Relaxed structures from a DFT study of a W vacancy near the interface of amorphous Al2O3 on monolayer WSe2

They can include metastable forms and reference structures, such as a clean host or a free molecule. Learned potentials proposed many of the starting structures, and made any amorphous part.

A periodic cell (Al64H8O100Se32W15, charge -1, net moment 3 μB), relaxed in r2SCAN+rVV10:
219
Lattice="13.1978 0 0 0 11.4296 0 0 0 19.3007" pbc="T T T"
Se 5.981 9.611 1.406
Se 7.557 1.059 1.499
Se 5.856 3.833 1.524
Se 7.537 6.708 1.506
Se 9.235 9.632 1.491
Se 0.899 1.047 1.611
Se 4.19 0.958 1.579
Se 10.833 1.058 1.59
Se 2.567 3.86 1.554
Se 9.17 3.909 1.593
Se 12.462 3.945 1.632
Se 0.942 6.786 1.623
Se 4.245 6.755 1.598
Se 10.84 6.777 1.593
Se 12.466 9.641 1.58
Se 2.616 9.583 1.75
W 7.568 8.66 3.1
W 5.95 0.054 3.161
W 9.16 0.088 3.197
W 4.215 2.907 3.222
W 7.512 2.93 3.219
W 2.588 5.735 3.23
W 5.898 5.723 3.188
W 9.172 5.814 3.231
W 10.811 8.681 3.235
W 2.484 0.073 3.272
W 12.453 0.101 3.274
W 0.92 2.957 3.269
W 10.806 2.957 3.263
W 12.464 5.831 3.281
W 0.859 8.707 3.296
Se 5.761 9.53 4.615
Se 4.252 6.787 4.77
Se 7.487 6.786 4.834
Se 9.108 9.605 4.841
Se 4.251 0.954 4.854
Se 7.518 1.021 4.874
Se 10.769 1.04 4.912
Se 0.888 1.072 4.947
Se 2.601 3.863 4.93
Se 5.857 3.863 4.896
Se 9.139 3.905 4.907
Se 12.458 3.913 4.94
Se 0.965 6.752 4.892
Se 10.796 6.782 4.926
Se 12.401 9.636 4.95
Se 2.48 9.639 4.988
H 1.749 10.33 6.904
H 1.34 7.363 7.036
H 9.493 6.196 7.42
H 7.4 8.514 7.633
O 12.33 0.539 7.706
O 6.911 9.342 7.773
O 9.67 10.25 7.782
O 1.463 10.409 7.849
O 1.342 2.3 7.948
O 9.399 5.398 7.945
O 1.264 7.513 8.001
Al 10.603 0.386 8.076
O 6.801 6.074 8.129
O 4.162 7.46 8.134
O 9.062 1.105 8.235
O 6.585 0.455 8.344
O 7.003 3.352 8.322
O 4.226 1.888 8.409
O 11.56 3.15 8.358
O 11.985 5.927 8.374
O 12.085 8.913 8.371
Al 7.989 10.858 8.364
Al 12.92 2.137 8.465
O 4.323 4.686 8.544
Al 5.28 8.883 8.485
O 4.196 10.253 8.639
Al 12.988 10.493 8.57
Al 5.31 3.252 8.701
Al 12.81 7.326 8.74
Al 10.846 4.675 8.836
Al 7.88 4.92 8.811
Al 5.301 6.253 8.887
Al 5.008 0.374 8.995
Al 2.55 1.97 9.078
Al 8.178 2.283 9.107
Al 2.668 7.271 9.054
Al 10.52 9.412 9.069
Al 2.406 10.226 9.378
O 9.239 3.659 9.539
O 11.296 10.991 9.664
O 5.901 7.971 9.825
O 2.257 5.795 9.903
O 9.693 8.167 9.887
O 2.641 0.434 10.02
O 0.664 10.076 10.062
O 8.281 10.438 10.111
O 13.091 1.694 10.245
Al 3.547 4.554 10.214
O 2.815 8.616 10.227
O 2.424 3.125 10.46
O 5.221 3.336 10.537
O 0.057 7.378 10.49
O 5.033 0.583 10.742
O 7.672 1.705 10.666
O 7.529 4.979 10.668
O 10.565 5.451 10.667
O 4.863 5.876 10.656
Al 11.886 0.663 11.148
Al 0.939 5.926 11.142
Al 8.437 8.909 11.117
Al 9.154 4.376 11.245
O 13.188 4.402 11.274
Al 10.609 7.203 11.289
Al 13.109 9.164 11.388
Al 8.482 0.23 11.455
Al 0.843 2.741 11.508
Al 5.672 7.598 11.498
Al 6.077 1.765 11.561
Al 5.961 4.697 11.595
Al 3.447 0.558 11.668
O 10.167 0.866 11.667
O 11.383 8.801 11.713
O 8.994 7.404 11.982
Al 2.914 8.616 12.016
O 6.811 8.873 12.037
O 10.364 3.414 12.165
Al 11.648 4.668 12.178
O 12.547 10.776 12.269
O 3.532 10.305 12.416
O 1.924 6.168 12.524
O 8.994 10.032 12.492
O 6.985 0.38 12.572
O 1.793 0.95 12.558
O 4.304 7.734 12.641
O 1.234 8.82 12.567
O 12.474 1.788 12.665
O 6.529 3.241 12.662
O 6.365 6.299 12.657
O 11.588 6.421 12.666
O 4.232 1.834 12.813
O 4.431 4.715 13.03
O 1.718 3.407 13.078
O 8.672 5.052 13.139
Al 10.757 9.951 13.076
Al 10.52 1.863 13.228
Al 8.027 6.689 13.173
Al 0.239 0.45 13.492
Al 7.293 9.6 13.615
Al 2.556 5.057 13.73
O 8.658 2.148 13.785
O 12.144 4.238 13.837
Al 4.924 6.416 13.816
Al 2.664 1.907 13.906
Al 5.123 3.163 13.924
Al 7.888 3.72 13.929
O 10.727 0.025 14.066
Al 3.875 10.33 14.15
Al 7.441 0.946 14.16
Al 11.735 7.017 14.299
Al 1.107 8.92 14.307
Al 0.407 3.501 14.384
O 7.819 7.978 14.364
O 10.901 8.638 14.384
O 5.504 9.908 14.643
O 0.421 10.499 14.726
O 3.492 6.144 14.845
O 7.86 10.812 14.803
O 3.26 0.41 14.884
O 0.874 1.817 14.872
O 6.07 1.76 14.94
O 6.473 4.267 14.874
O 2.806 9.053 14.863
O 10.909 2.271 14.987
O 3.59 3.156 14.963
O 0.139 7.592 14.963
O 1.336 4.856 15.058
Al 11.135 4.011 15.329
O 11.022 5.895 15.484
O 5.768 6.911 15.469
Al 10.572 0.604 15.747
O 9.313 4.128 15.898
Al 7.489 7.59 16.104
Al 10.493 8.9 16.13
O 12.719 3.566 16.256
O 8.878 1.153 16.403
Al 4.321 6.386 16.359
Al 5.694 10.096 16.427
O 9.339 7.659 16.535
O 12.18 0.484 16.552
Al 6.543 4.654 16.58
O 9.86 10.433 16.557
Al 0.126 10.532 16.556
Al 8.165 10.858 16.559
Al 3.146 0.473 16.659
Al 6.01 1.717 16.715
Al 0.227 1.818 16.681
Al 3.543 3.433 16.725
Al 0.807 4.764 16.73
Al 9.575 5.886 16.673
Al 2.955 8.918 16.686
Al 0.115 7.761 16.791
O 7.117 9.171 16.834
O 7.693 5.932 16.89
O 12.08 9.024 16.898
Al 8.89 2.773 17.008
O 4.767 4.747 17.004
O 1.269 9.126 17.02
O 3.997 10.341 16.982
O 6.524 0.105 17.091
O 1.442 0.451 17.091
O 4.261 1.828 17.17
O 7.082 3.059 17.267
O 1.937 3.55 17.348
O 3.66 7.553 17.374
O 0.301 6.219 17.486
O 10.185 2.806 18.178
O 10.397 5.412 18.153
H 11.724 2.299 18.349
H 11.29 5.762 18.257
O 12.725 2.119 18.412
H 10.368 3.764 18.368
H 13.093 2.829 18.96

A periodic cell (Al64H8O100Se32W15, charge -4, net moment 2 μB), relaxed in r2SCAN+rVV10:
219
Lattice="13.1978 0 0 0 11.4296 0 0 0 19.3007" pbc="T T T"
Se 7.454 0.945 1.544
Se 7.436 6.588 1.546
Se 4.097 0.826 1.627
Se 0.796 0.902 1.645
Se 2.454 3.693 1.585
Se 5.77 3.716 1.6
Se 4.121 6.543 1.573
Se 5.774 9.489 1.558
Se 9.078 9.497 1.568
Se 12.344 9.532 1.595
Se 10.724 0.948 1.674
Se 9.066 3.794 1.662
Se 12.356 3.841 1.685
Se 0.886 6.677 1.706
Se 10.754 6.671 1.693
Se 2.467 9.466 1.739
W 5.811 5.643 3.229
W 7.422 8.484 3.184
W 5.868 11.372 3.214
W 0.8 2.812 3.31
W 4.103 2.764 3.262
W 7.426 2.786 3.286
W 10.712 2.873 3.33
W 2.563 5.555 3.267
W 9.057 5.702 3.297
W 12.393 5.712 3.344
W 0.727 8.642 3.326
W 10.716 8.599 3.288
W 2.389 11.401 3.315
W 9.021 11.393 3.256
W 12.368 11.383 3.319
Se 4.13 6.607 4.847
Se 5.679 9.415 4.776
Se 4.156 0.834 4.899
Se 10.669 0.908 4.926
Se 5.751 3.751 4.919
Se 7.384 6.649 4.915
Se 0.934 6.659 4.907
Se 8.983 9.461 4.878
Se 0.792 0.942 4.989
Se 7.404 0.896 4.956
Se 2.489 3.702 4.971
Se 9.033 3.799 4.972
Se 12.38 3.809 4.999
Se 10.711 6.681 4.965
Se 2.41 9.526 5.012
Se 12.301 9.521 5.025
H 6.7 9.628 6.672
H 1.701 10.351 6.92
H 1.409 7.395 7.013
Al 10.541 0.416 7.351
H 9.459 6.337 7.436
O 6.872 9.579 7.674
O 9.747 10.255 7.721
O 12.25 0.572 7.767
O 9.439 5.51 7.928
O 1.472 10.52 7.88
O 9.114 1.098 8.036
O 1.331 2.272 7.978
O 1.35 7.581 7.98
O 6.829 6.022 8.129
O 4.231 7.526 8.143
O 6.972 3.365 8.219
O 11.688 3.317 8.32
O 12.054 6.072 8.29
O 12.159 8.996 8.341
Al 8.067 10.9 8.308
O 4.251 1.927 8.398
O 6.736 0.677 8.489
Al 12.897 2.156 8.477
O 4.298 4.748 8.536
Al 5.359 8.942 8.453
Al 5.296 3.327 8.622
Al 10.947 4.816 8.703
Al 7.934 4.862 8.708
Al 12.89 7.442 8.704
O 4.282 10.329 8.657
Al 12.993 10.58 8.675
Al 5.34 6.286 8.834
Al 8.06 2.15 8.912
Al 5.087 0.451 9.001
Al 2.731 7.323 9.043
Al 2.574 2.001 9.072
Al 10.61 9.531 9.066
O 9.231 3.567 9.284
Al 2.462 10.284 9.365
O 6.033 8.049 9.784
O 2.315 5.861 9.926
O 9.809 8.259 9.898
O 11.494 10.868 9.854
O 2.702 0.486 10.037
O 0.773 10.1 10.109
O 8.337 10.478 10.06
Al 3.592 4.604 10.227
O 2.904 8.669 10.209
O 13.099 1.723 10.262
O 2.456 3.175 10.451
O 5.283 3.394 10.487
O 0.093 7.419 10.473
O 7.804 1.793 10.637
O 10.599 5.418 10.566
O 4.96 5.935 10.614
O 5.099 0.662 10.748
O 7.657 4.91 10.657
Al 9.263 4.171 10.94
Al 0.957 5.963 11.126
Al 8.48 8.936 11.073
Al 11.919 0.643 11.154
O 13.195 4.436 11.264
Al 10.623 7.214 11.258
Al 8.556 0.265 11.414
Al 5.739 7.64 11.448
Al 13.138 9.209 11.4
Al 6.199 1.832 11.501
Al 0.857 2.783 11.49
Al 6.06 4.738 11.538
Al 3.501 0.618 11.673
O 10.211 0.902 11.681
O 11.454 8.762 11.817
O 8.98 7.394 11.91
Al 2.976 8.695 11.991
O 6.846 8.936 12.016
O 10.327 3.442 12.14
Al 11.634 4.679 12.158
O 12.587 10.79 12.324
O 3.604 10.361 12.414
O 7.064 0.445 12.526
O 1.915 6.164 12.529
O 9.047 10.051 12.454
O 1.824 0.958 12.567
O 6.572 3.29 12.635
O 6.427 6.325 12.613
O 11.543 6.403 12.65
O 4.348 7.76 12.582
O 1.299 8.849 12.558
O 12.493 1.812 12.682
O 4.23 1.888 12.817
O 4.45 4.745 12.977
O 1.718 3.419 13.061
Al 10.798 9.951 13.095
Al 10.545 1.873 13.24
Al 8.08 6.734 13.195
Al 0.276 0.478 13.508
O 8.744 5.201 13.534
Al 7.344 9.644 13.592
Al 2.567 5.063 13.721
O 8.678 2.209 13.807
O 12.131 4.242 13.818
Al 4.948 6.435 13.754
Al 2.673 1.935 13.906
Al 5.135 3.19 13.893
Al 7.895 3.781 13.926
O 10.737 0.035 14.078
Al 7.474 0.99 14.136
Al 3.912 10.376 14.155
Al 11.732 7.023 14.283
O 7.862 8.059 14.342
Al 1.144 8.94 14.298
Al 0.399 3.508 14.37
O 10.896 8.64 14.408
O 5.542 9.956 14.635
O 0.463 10.519 14.733
O 3.517 6.165 14.802
O 2.85 9.085 14.844
O 7.906 10.862 14.777
O 3.286 0.447 14.888
O 0.907 1.837 14.871
O 6.08 1.753 14.913
O 3.602 3.201 14.939
O 6.439 4.235 14.877
O 0.148 7.617 14.925
O 10.936 2.286 14.979
O 1.346 4.856 15.038
Al 11.144 4.03 15.344
O 5.796 6.942 15.382
O 11.068 5.914 15.507
Al 10.613 0.627 15.76
O 9.402 4.117 16.023
Al 7.516 7.609 16.064
O 12.731 3.583 16.239
Al 10.518 8.898 16.153
Al 4.366 6.416 16.305
O 8.927 1.172 16.435
Al 5.724 10.11 16.425
O 12.23 0.519 16.548
O 9.356 7.66 16.545
Al 8.2 10.882 16.544
Al 6.554 4.647 16.574
O 9.891 10.441 16.55
Al 0.166 10.558 16.56
Al 3.18 0.499 16.667
Al 6.043 1.731 16.692
Al 0.302 1.866 16.716
Al 3.56 3.448 16.706
Al 0.826 4.762 16.714
Al 9.584 5.88 16.679
Al 2.994 8.949 16.675
O 7.682 5.948 16.82
Al 0.153 7.769 16.768
O 7.153 9.19 16.8
O 12.115 9.033 16.895
O 4.771 4.774 16.972
O 1.305 9.14 16.978
O 4.031 10.373 16.967
O 6.558 0.122 17.069
O 1.483 0.462 17.092
O 4.297 1.857 17.145
Al 8.937 2.776 17.098
O 7.109 3.065 17.263
O 1.919 3.464 17.27
O 3.767 7.609 17.319
O 0.484 6.257 17.445
O 10.303 5.379 18.178
O 10.24 2.763 18.257
O 12.772 2.139 18.418
H 11.764 2.302 18.389
H 10.391 3.719 18.473
H 10.504 5.993 18.893
H 13.139 2.755 19.071

A periodic cell (Al64H8O100Se32W15, charge -3, net moment 3 μB), relaxed in r2SCAN+rVV10:
219
Lattice="13.1978 0 0 0 11.4296 0 0 0 19.3007" pbc="T T T"
Se 5.743 9.525 1.409
Se 7.336 0.921 1.544
Se 9 9.499 1.538
Se 3.959 0.826 1.6
Se 0.688 0.87 1.646
Se 2.323 3.7 1.593
Se 5.641 3.67 1.572
Se 8.942 3.775 1.635
Se 3.994 6.541 1.587
Se 7.267 6.582 1.556
Se 12.255 9.498 1.617
Se 10.616 0.932 1.666
Se 12.227 3.816 1.683
Se 0.729 6.644 1.69
Se 10.612 6.65 1.685
Se 2.424 9.407 1.768
W 7.302 8.551 3.133
W 5.611 5.573 3.212
W 5.705 11.362 3.187
W 8.917 11.368 3.247
W 3.984 2.75 3.255
W 0.677 2.786 3.305
W 7.306 2.778 3.271
W 10.579 2.856 3.323
W 2.381 5.563 3.285
W 8.917 5.677 3.279
W 12.25 5.688 3.343
W 0.647 8.579 3.335
W 10.591 8.571 3.287
W 2.294 11.367 3.308
W 12.259 11.365 3.319
Se 5.497 9.378 4.67
Se 7.208 6.665 4.846
Se 4.033 0.826 4.898
Se 7.273 0.868 4.922
Se 10.557 0.895 4.928
Se 5.627 3.712 4.926
Se 0.761 6.619 4.939
Se 3.985 6.553 4.883
Se 8.86 9.451 4.878
Se 0.69 0.912 4.981
Se 2.357 3.685 4.961
Se 8.898 3.788 4.966
Se 12.249 3.778 4.994
Se 10.557 6.657 4.96
Se 2.31 9.487 5.019
Se 12.198 9.488 5.006
H 1.672 10.363 6.915
H 1.391 7.52 7.014
Al 10.531 0.463 7.393
H 9.525 6.247 7.384
H 7.455 8.674 7.411
O 12.251 0.582 7.746
O 9.73 10.295 7.713
O 6.975 9.439 7.763
O 1.461 10.538 7.872
O 1.336 2.278 7.957
O 9.448 5.473 7.95
O 1.323 7.614 7.985
O 9.119 1.152 8.104
O 6.848 6.09 8.125
O 4.22 7.498 8.102
O 11.652 3.288 8.329
O 7.062 3.382 8.294
O 12.034 6.041 8.349
O 12.142 9.002 8.33
Al 8.058 10.923 8.345
O 6.657 0.53 8.403
O 4.268 1.922 8.391
Al 5.34 8.922 8.427
Al 12.904 2.165 8.473
O 4.365 4.713 8.519
O 4.255 10.294 8.614
Al 5.364 3.283 8.656
Al 12.858 7.436 8.712
Al 12.988 10.585 8.668
Al 10.92 4.78 8.807
Al 7.937 4.943 8.789
Al 5.343 6.284 8.852
Al 5.054 0.414 8.989
Al 8.253 2.302 9.042
Al 2.726 7.324 9.016
Al 2.584 1.995 9.051
Al 10.601 9.565 9.063
Al 2.456 10.27 9.353
O 9.298 3.691 9.499
O 5.948 8.019 9.789
O 11.503 10.896 9.838
O 2.297 5.846 9.856
O 9.842 8.271 9.9
O 2.721 0.475 10.014
O 0.775 10.101 10.096
O 8.41 10.491 10.081
Al 3.581 4.6 10.171
O 2.896 8.652 10.202
O 13.127 1.729 10.251
O 2.469 3.17 10.428
O 5.306 3.355 10.5
O 0.086 7.429 10.479
O 7.786 1.743 10.631
O 10.632 5.495 10.648
O 4.911 5.902 10.621
O 5.108 0.618 10.738
O 7.597 5.006 10.652
Al 11.949 0.659 11.148
Al 0.983 5.975 11.102
Al 8.549 8.955 11.092
Al 9.229 4.399 11.198
O 0.041 4.447 11.257
Al 10.707 7.255 11.28
Al 8.584 0.277 11.435
Al 13.166 9.229 11.408
Al 6.182 1.805 11.504
Al 0.883 2.786 11.486
Al 5.748 7.657 11.462
Al 6.017 4.729 11.554
Al 3.519 0.599 11.66
O 10.246 0.908 11.689
O 11.482 8.807 11.83
O 9.062 7.428 11.936
Al 2.985 8.672 11.985
O 6.901 8.922 12
O 10.426 3.453 12.148
Al 11.704 4.706 12.171
O 12.632 10.817 12.318
O 3.616 10.345 12.405
O 7.082 0.425 12.541
O 1.988 6.179 12.478
O 9.079 10.064 12.486
O 1.869 0.964 12.561
O 6.598 3.27 12.627
O 6.43 6.345 12.612
O 4.373 7.778 12.601
O 1.315 8.85 12.566
O 12.557 1.838 12.681
O 11.632 6.441 12.677
O 4.285 1.875 12.802
O 1.776 3.431 13.049
O 4.504 4.746 12.994
O 8.735 5.091 13.133
Al 8.094 6.723 13.133
Al 10.838 9.982 13.114
Al 10.599 1.906 13.229
Al 0.321 0.493 13.505
Al 7.397 9.638 13.583
Al 2.614 5.081 13.694
O 8.729 2.193 13.775
O 12.203 4.271 13.828
Al 4.982 6.455 13.768
Al 2.729 1.937 13.895
Al 5.186 3.187 13.888
Al 7.94 3.752 13.886
O 10.796 0.061 14.087
Al 7.522 0.981 14.14
Al 3.953 10.367 14.139
Al 11.791 7.065 14.3
O 7.906 8.012 14.33
Al 1.184 8.962 14.306
Al 0.464 3.519 14.36
O 10.95 8.676 14.429
O 5.585 9.953 14.624
O 0.506 10.54 14.739
O 6.531 4.286 14.843
O 3.549 6.179 14.798
O 7.949 10.849 14.781
O 3.339 0.445 14.878
O 6.143 1.785 14.914
O 0.964 1.853 14.87
O 3.661 3.191 14.934
O 2.888 9.091 14.853
O 10.979 2.314 14.981
O 1.406 4.872 15.026
O 0.201 7.64 14.952
Al 11.208 4.053 15.332
O 5.825 6.956 15.402
O 11.088 5.936 15.486
Al 10.664 0.656 15.763
O 9.403 4.161 15.915
Al 7.553 7.628 16.064
O 12.784 3.609 16.24
Al 10.568 8.933 16.173
Al 4.388 6.425 16.308
O 8.951 1.196 16.39
Al 5.77 10.127 16.413
Al 6.599 4.678 16.547
Al 8.245 10.899 16.543
O 12.281 0.549 16.557
O 9.402 7.693 16.555
O 9.941 10.477 16.577
Al 0.216 10.587 16.567
Al 3.232 0.506 16.656
Al 6.091 1.75 16.692
Al 0.361 1.893 16.711
Al 3.607 3.452 16.694
Al 0.882 4.788 16.701
Al 9.624 5.914 16.66
Al 3.038 8.96 16.681
O 7.733 5.971 16.816
Al 0.207 7.799 16.791
O 7.195 9.205 16.797
O 12.164 9.058 16.918
Al 8.97 2.811 17.021
O 4.819 4.78 16.955
O 1.354 9.173 17.002
O 4.081 10.38 16.969
O 6.604 0.139 17.064
O 1.536 0.487 17.096
O 4.345 1.865 17.146
O 7.152 3.097 17.242
O 1.969 3.486 17.266
O 3.777 7.602 17.334
O 0.525 6.274 17.449
O 10.348 5.376 18.143
O 10.267 2.795 18.185
O 12.823 2.178 18.417
H 11.82 2.338 18.366
H 10.421 3.748 18.417
H 10.55 5.987 18.86
H 13.184 2.83 19.037

A periodic cell (Al64H8O100Se32W15, charge -4), relaxed in r2SCAN+rVV10:
219
Lattice="13.1978 0 0 0 11.4296 0 0 0 19.3007" pbc="T T T"
Se 4.015 6.34 1.45
Se 3.995 0.732 1.617
Se 7.354 0.843 1.57
Se 2.34 3.587 1.575
Se 5.678 3.587 1.574
Se 8.961 3.712 1.649
Se 7.318 6.534 1.559
Se 5.712 9.412 1.587
Se 9.002 9.425 1.57
Se 12.258 9.436 1.617
Se 0.716 0.795 1.657
Se 10.635 0.865 1.678
Se 12.25 3.757 1.683
Se 0.759 6.597 1.67
Se 10.639 6.589 1.701
Se 2.432 9.33 1.871
W 4.006 2.662 3.249
W 2.418 5.474 3.222
W 5.67 5.512 3.187
W 7.347 8.451 3.197
W 5.73 11.315 3.238
W 0.693 2.716 3.303
W 7.333 2.702 3.286
W 10.607 2.799 3.325
W 8.942 5.614 3.292
W 12.295 5.631 3.335
W 0.65 8.529 3.338
W 10.617 8.514 3.296
W 2.324 11.315 3.342
W 8.941 11.301 3.27
W 12.282 11.295 3.327
Se 4.022 6.596 4.666
Se 5.648 9.376 4.84
Se 4.058 0.778 4.932
Se 10.59 0.84 4.924
Se 2.384 3.634 4.938
Se 5.645 3.66 4.91
Se 0.82 6.551 4.921
Se 7.244 6.569 4.882
Se 8.913 9.382 4.906
Se 7.313 0.819 4.956
Se 0.703 0.863 4.993
Se 8.929 3.723 4.974
Se 12.28 3.726 4.989
Se 10.601 6.589 4.958
Se 12.212 9.425 5.024
Se 2.295 9.443 5.065
H 6.714 9.646 6.683
H 1.681 10.407 6.935
H 1.508 7.923 7.05
Al 10.543 0.432 7.352
H 9.475 6.35 7.433
O 6.891 9.602 7.688
O 9.757 10.273 7.725
O 12.247 0.608 7.775
O 9.461 5.529 7.936
O 1.482 10.587 7.897
O 9.123 1.118 8.04
O 1.344 2.291 7.978
O 1.387 7.692 7.992
O 6.853 6.046 8.139
O 4.254 7.547 8.128
O 6.988 3.386 8.218
O 11.717 3.364 8.342
O 12.078 6.123 8.285
O 12.181 9.041 8.337
Al 8.079 10.923 8.316
O 4.266 1.949 8.4
O 6.748 0.7 8.498
Al 12.91 2.187 8.48
O 4.322 4.774 8.532
Al 5.375 8.967 8.451
Al 5.314 3.348 8.626
Al 7.954 4.879 8.712
Al 10.979 4.865 8.709
Al 12.92 7.49 8.692
O 4.293 10.352 8.655
Al 13.005 10.626 8.695
Al 5.365 6.315 8.844
Al 8.072 2.172 8.918
Al 5.099 0.473 9.006
Al 2.761 7.361 9.041
Al 2.588 2.023 9.072
Al 10.627 9.559 9.068
O 9.241 3.583 9.291
Al 2.477 10.312 9.375
O 6.035 8.063 9.786
O 2.318 5.893 9.893
O 9.836 8.283 9.902
O 11.509 10.895 9.865
O 2.723 0.514 10.045
O 0.793 10.126 10.118
O 8.361 10.5 10.067
Al 3.599 4.638 10.213
O 2.937 8.697 10.218
O 13.12 1.744 10.264
O 2.47 3.208 10.444
O 5.304 3.412 10.489
O 0.114 7.447 10.466
O 7.82 1.81 10.644
O 10.621 5.443 10.566
O 4.964 5.952 10.619
O 7.674 4.933 10.663
O 5.119 0.677 10.754
Al 9.282 4.194 10.941
Al 0.976 5.989 11.114
Al 8.51 8.96 11.08
Al 11.94 0.669 11.164
O 0.018 4.462 11.261
Al 10.65 7.238 11.26
Al 8.576 0.289 11.42
Al 13.161 9.231 11.406
Al 6.215 1.851 11.507
Al 0.877 2.812 11.486
Al 6.073 4.756 11.541
Al 5.761 7.665 11.455
Al 3.524 0.636 11.679
O 10.232 0.926 11.689
O 11.478 8.785 11.823
O 9.008 7.416 11.914
Al 3.002 8.716 11.997
O 6.873 8.958 12.014
O 10.348 3.467 12.142
Al 11.656 4.701 12.159
O 12.61 10.812 12.331
O 3.63 10.381 12.42
O 7.085 0.461 12.534
O 1.955 6.175 12.505
O 9.072 10.074 12.46
O 1.853 0.972 12.574
O 6.595 3.309 12.639
O 6.449 6.348 12.612
O 11.572 6.425 12.65
O 4.374 7.783 12.591
O 1.323 8.865 12.561
O 12.519 1.836 12.684
O 4.258 1.909 12.819
O 4.48 4.766 12.986
O 1.744 3.437 13.058
Al 10.824 9.974 13.101
Al 10.565 1.897 13.246
Al 8.103 6.756 13.195
Al 0.303 0.5 13.511
O 8.767 5.224 13.535
Al 7.368 9.668 13.593
Al 2.595 5.084 13.715
O 8.703 2.23 13.809
O 12.156 4.262 13.817
Al 4.974 6.455 13.759
Al 2.7 1.955 13.909
Al 5.163 3.21 13.9
Al 7.921 3.802 13.927
O 10.761 0.056 14.084
Al 7.499 1.01 14.142
Al 3.94 10.397 14.159
Al 11.758 7.046 14.283
O 7.885 8.08 14.343
Al 1.17 8.963 14.3
Al 0.424 3.527 14.366
O 10.923 8.662 14.412
O 5.569 9.976 14.638
O 0.49 10.541 14.736
O 3.538 6.188 14.803
O 2.876 9.106 14.846
O 7.933 10.882 14.782
O 3.316 0.468 14.892
O 6.106 1.772 14.921
O 0.935 1.858 14.872
O 3.628 3.219 14.942
O 6.467 4.253 14.881
O 0.175 7.639 14.926
O 10.962 2.307 14.982
O 1.371 4.878 15.03
Al 11.172 4.051 15.345
O 5.821 6.96 15.384
O 11.095 5.935 15.505
Al 10.642 0.65 15.766
O 9.427 4.137 16.02
Al 7.542 7.629 16.065
O 12.759 3.605 16.237
Al 10.546 8.92 16.158
Al 4.39 6.434 16.306
O 8.954 1.193 16.438
Al 5.753 10.13 16.429
O 12.261 0.543 16.55
O 9.383 7.681 16.546
Al 8.229 10.903 16.548
Al 6.582 4.667 16.578
O 9.92 10.462 16.558
Al 0.195 10.581 16.562
Al 3.212 0.52 16.67
Al 6.073 1.752 16.7
Al 0.339 1.89 16.716
Al 3.588 3.467 16.709
Al 0.855 4.783 16.708
Al 9.61 5.9 16.675
Al 3.022 8.968 16.675
O 7.71 5.968 16.821
Al 0.182 7.791 16.769
O 7.18 9.209 16.804
O 12.145 9.055 16.898
O 4.798 4.793 16.971
O 1.334 9.163 16.985
O 4.059 10.393 16.97
O 6.587 0.141 17.075
O 1.514 0.48 17.093
Al 8.969 2.797 17.101
O 4.326 1.877 17.151
O 7.14 3.086 17.269
O 1.943 3.478 17.261
O 3.797 7.63 17.32
O 0.519 6.278 17.441
O 10.338 5.389 18.166
O 10.279 2.777 18.253
O 12.819 2.156 18.419
H 11.813 2.323 18.4
H 10.432 3.734 18.466
H 10.521 5.996 18.893
H 0.004 2.747 19.084
